[HSE06] monoclinic Ga2O3, Sr(Ga) center, 6-fold O-coordinated Ga site, mean distance 2.00 Å, total magnetic moment 2 μB for q = +1 and 1 μB for q = 0, metastable configuration for q = 0 (remark: the same atoms are lower as another defect; the carrier changes its orbital on the way; from an extrapolated curve; such barriers missed their lab check, and real ones can be far lower): classical capture barrier from the configuration-coordinate curves (electron capture at charge +1) = 0.88 eV, Marcus capture barrier (electron capture at charge +1) = 1.25 eV
[r2SCAN] diamond cubic Si [Fd-3m], N on Si's site next to interstitial Ni, net spin 1 μB at charge 0 and 0 μB at charge -1 (remark: from an extrapolated curve; such barriers missed their lab check, and real ones can be far lower): classical capture barrier from the configuration-coordinate curves (electron capture at charge 0) = 0.28 eV, classical capture barrier from the configuration-coordinate curves (hole capture at charge -1) = 0.14 eV
[HSE06] monoclinic HfO2 [P21/c], C on O's site next to a vacancy of O, on the O site with 4 Hf neighbours at a mean 2.20 Å and the O site with 3 Hf neighbours at a mean 2.08 Å, net spin 1 μB at charge -1 and 0 μB at charge -2, in a metastable form at charge -2 (remark: such barriers missed their lab check, and real ones can be far lower): classical capture barrier from the configuration-coordinate curves (electron capture at charge -1) = 0.01 eV, Marcus capture barrier (electron capture at charge -1) = 0.01 eV
[HSE06] wurtzite BeO [P63mc], H(i) center, net magnetization 1 μB (q = 0), 0 μB (q = -1) (remark: one charge is never the lowest (negative U); such barriers missed their lab check, and real ones can be far lower): classical capture barrier from the configuration-coordinate curves (electron capture at charge 0) = 0.71 eV, Marcus capture barrier (electron capture at charge 0) = 0.55 eV, classical capture barrier from the configuration-coordinate curves (hole capture at charge -1) = 0.93 eV, Marcus capture barrier (hole capture at charge -1) = 0.53 eV
[DD-r2SCAN] monoclinic O2Zr [P21/c], C(O) center, 3-fold Zr-coordinated O site, mean distance 2.09 Å, total magnetic moment 2 μB for q = +2 and 1 μB for q = +1, metastable configuration for q = +1 (remark: one charge is never the lowest (negative U); the spin is unsure; the host also self-traps holes; such barriers missed their lab check, and real ones can be far lower): classical capture barrier from the configuration-coordinate curves (hole capture at charge +1) = 1.33 eV, Marcus capture barrier (hole capture at charge +1) = 1.31 eV
[r2SCAN] CdTe, Re(Cd) center, net magnetization 1 μB (q = +2), 0 μB (q = +1) (remark: such barriers missed their lab check, and real ones can be far lower): classical capture barrier from the configuration-coordinate curves (electron capture at charge +2) = 0.89 eV, Marcus capture barrier (electron capture at charge +2) = 1.23 eV, Marcus capture barrier (hole capture at charge +1) = 0.00 eV
[DD-r2SCAN] HfZrO4 [Pc], Fe on Hf's site, net spin 4 μB at charge +2 and 5 μB at charge +1, in a metastable form at charge +1 (remark: the same atoms are lower as another defect; a lower electronic state was found; the carrier changes its orbital on the way; the host also self-traps holes; from an extrapolated curve; such barriers missed their lab check, and real ones can be far lower): classical capture barrier from the configuration-coordinate curves (hole capture at charge +1) = 0.03 eV, Marcus capture barrier (hole capture at charge +1) = 0.06 eV
[HISS] GaN, (Ge(Ga)–F(N)) defect complex, net magnetization 0 μB (q = +3), 1 μB (q = +2) (remark: one charge is never the lowest (negative U); the pair isn't bound at some charges; one vibration describes it poorly; the carrier changes its orbital on the way; from an extrapolated curve; such barriers missed their lab check, and real ones can be far lower): classical capture barrier from the configuration-coordinate curves (electron capture at charge +3) = 0.00 eV, Marcus capture barrier (electron capture at charge +3) = 0.01 eV, Marcus capture barrier (hole capture at charge +2) = 0.00 eV
[HISS] β-N4Si3 [P63/m], (O(N)–B(Si)) defect complex, N site surrounded by 3 Si atoms averaging 1.73 Å away, m_tot(q = 0) = 0 μB, m_tot(q = -1) = 1 μB (remark: one charge is never the lowest (negative U); such barriers missed their lab check, and real ones can be far lower): classical capture barrier from the configuration-coordinate curves (electron capture at charge 0) = 0.13 eV
[HSE06] AlN, P(Al) center, net magnetization 0 μB (q = +2), 1 μB (q = +1) (remark: one charge is never the lowest (negative U); such barriers missed their lab check, and real ones can be far lower): classical capture barrier from the configuration-coordinate curves (hole capture at charge +1) = 1.27 eV
[r2SCAN] tetragonal rutile O2Sn, V(Sn) center, net magnetization 2 μB (q = -2), 1 μB (q = -3) (remark: one charge is never the lowest (negative U); such barriers missed their lab check, and real ones can be far lower): classical capture barrier from the configuration-coordinate curves (electron capture at charge -2) = 0.04 eV, Marcus capture barrier (electron capture at charge -2) = 0.01 eV
[DD-r2SCAN] 4H-CSi, (V(Si)–As(Si)) defect complex, h and k Si sites, moment 2 μB for q = +1 and 3 μB for q = 0, metastable structure for q = +1 (remark: the same atoms are lower as another defect; may be a broken-symmetry spin state; the spin is unsure; such barriers missed their lab check, and real ones can be far lower): classical capture barrier from the configuration-coordinate curves (hole capture at charge 0) = 0.34 eV, Marcus capture barrier (hole capture at charge 0) = 0.37 eV
[HISS] ZrSiO4 [I41/amd], vacancy of O, net spin 0 μB at charge +2 and 1 μB at charge +1 (remark: one charge is never the lowest (negative U); one vibration describes it poorly; such barriers missed their lab check, and real ones can be far lower): classical capture barrier from the configuration-coordinate curves (hole capture at charge +1) = 0.67 eV, Marcus capture barrier (hole capture at charge +1) = 0.48 eV
[HISS] sapphire (Al2O3), (H(i)–C(O)) defect complex, N↑ − N↓ equivalent to 0 μB at q = +3 and 1 μB at q = +2, higher-lying local minimum at q = +2 (remark: it has rearranged away from the named sites; one charge is never the lowest (negative U); the carrier changes its orbital on the way; one vibration describes it poorly; from an extrapolated curve; such barriers missed their lab check, and real ones can be far lower): classical capture barrier from the configuration-coordinate curves (electron capture at charge +3) = 0.17 eV
[HISS] bixbyite In2O3 [Ia-3], (F(i)–V(In)) defect complex, In site surrounded by 6 O atoms averaging 2.19 Å away, m_tot(q = 0) = 2 μB, m_tot(q = -1) = 1 μB (remark: the same atoms are lower as another defect; one charge is never the lowest (negative U); from an extrapolated curve; such barriers missed their lab check, and real ones can be far lower): classical capture barrier from the configuration-coordinate curves (electron capture at charge 0) = 0.08 eV, Marcus capture barrier (electron capture at charge 0) = 0.06 eV
[HSE06] zinc-blende GaAs [F-43m], interstitial Ta, net spin 3 μB at charge +2 and 2 μB at charge +1 (remark: from an extrapolated curve; such barriers missed their lab check, and real ones can be far lower): classical capture barrier from the configuration-coordinate curves (electron capture at charge +2) = 0.11 eV
[HISS] α-quartz O2Si [P3221], (Zr(Si)–Zr(Si)) defect complex, N↑ − N↓ equivalent to 0 μB at q = 0 and 1 μB at q = -1, higher-lying local minimum at q = 0 (remark: the same atoms are lower as another defect; the pair isn't bound at some charges; the carrier changes its orbital on the way; such barriers missed their lab check, and real ones can be far lower): classical capture barrier from the configuration-coordinate curves (electron capture at charge 0) = 0.09 eV, Marcus capture barrier (electron capture at charge 0) = 0.05 eV
[r2SCAN] cubic O3Y2 [Ia-3], Al(Y) center, Y site surrounded by 6 O atoms averaging 2.28 Å away, m_tot(q = +1) = 1 μB, m_tot(q = 0) = 0 μB (remark: such barriers missed their lab check, and real ones can be far lower): classical capture barrier from the configuration-coordinate curves (electron capture at charge +1) = 2.35 eV
[HISS] rutile TiO2 [P42/mnm], Ir on Ti's site, net spin 2 μB at charge +1 and 1 μB at charge 0 (remark: depends on the cell's size; such barriers missed their lab check, and real ones can be far lower): classical capture barrier from the configuration-coordinate curves (electron capture at charge +1) = 0.79 eV, Marcus capture barrier (electron capture at charge +1) = 0.69 eV
[r2SCAN] GaInO4Zn [P2/m], (V(Ga)–Al(Ga)) defect complex, cation-ordered cell, M = 1 μB at charge -2, M = 0 μB at charge -3, metastable structure in charge state -3 (remark: the carrier changes its orbital on the way; such barriers missed their lab check, and real ones can be far lower): classical capture barrier from the configuration-coordinate curves (electron capture at charge -2) = 0.00 eV